DFT results

Task: estimate the r2SCAN+rVV10 result for InCp adsorbed on α-cristobalite SiO2(101) with 4.9 single silanols per nm² (molecular adsorbate, areal density 0.61 nm⁻²).
Answer: shortest nonbonded C···H distance between adsorbate C and surface H 2.30 Å and largest In-C bond length change upon adsorption 0.062 Å

Q: What does r2SCAN+rVV10 give for CO on NH2/NH-covered amorphous Si3N4 (4.3 and 4.3 per nm², respectively) (molecular adsorbate, areal density 0.86 nm⁻²) (remark: one small patch, and a learned potential made the glass; the surface is metastable, as it has a lower form; at best metastable, as a reacted form is lower in r2SCAN+rVV10)?
A: The shortest nonbonded C···H distance between adsorbate C and surface H is 2.45 Å and the largest C-O bond length change upon adsorption is 0.003 Å.